DFT results

Within MACE-MPA-0 (machine-learned potential), cubic pyrochlore Ta2Pb2O7 is found to have a bulk modulus of 170 GPa.